{"compound": "Mn2Pt5Zn", "space_group": "Pbam", "method": "HSE06", "density of states within about 0.4 eV of the Fermi energy [states/eV per atom]": 0.324, "spin polarization P close to the Fermi level [%]": 11.35, "highest spin magnetic moment among all atomic sites [μ_B]": 4.343}
{"compound": "V6GeSb", "space_group": "Pm-3", "method": "HSE06", "density of states within about 0.4 eV of the Fermi energy [states/eV per atom]": 0.687}